- gaseous V(NtBu)Cl3⁺, doublet, cation of: (tert-butylimido)trichlorovanadium: ωB97X-D3(BJ) (remark: the ion is at best metastable) lowest Hirshfeld atomic spin density among the Cl atoms -0.02, maximum Hirshfeld spin population on a single Cl atom 0.13